Computed values

gallium mononitride, Fe_{Ga}–As_{N}, charge 0, spin 5/2, about C3v symmetry, nucleus: Ga with 3 N at 1.93 to 1.94 Å and 1 As at 2.27 Å, 3.8 Å from the atom with the most spin, mean of 3 alike / DD-PBE0 on HSE06 geometries / e²qQ/h for ⁶⁹Ga 5.50 MHz / N↑ − N↓ in the atom's Voronoi cell 0.025 electrons
monoclinic indium gallium zinc oxide (P2/m), F_{i}–Li_{Zn}, Ga and Zn ordered in rows, charge +1, spin 3/2, about C1 symmetry, nucleus: Ga with 5 O at 1.85 to 2.07 Å, 4.31 Å from the atom with the most spin / PBEsol on HSE06 geometries / e²qQ/h for ⁶⁹Ga 10.3 MHz / N↑ − N↓ in the atom's Voronoi cell -0.007 electrons
β-gallium sesquioxide (C2/m), Zn_{Ga}–S_{O}, charge 0, spin 1/2, on the Ga site with 4 O at a mean 1.84 Å and the O site with 3 Ga at a mean 1.91 Å, about Cs symmetry, nucleus: Ga with 5 O at 1.94 to 2.12 Å and 1 S at 2.32 Å, 2.32 Å from the atom with the most spin, mean of 2 alike / DD-PBE0 on HSE06 geometries (remark: this charge is never the stable one; the sign means little, as η is near 1) / e²qQ/h for ⁶⁹Ga -9.39 MHz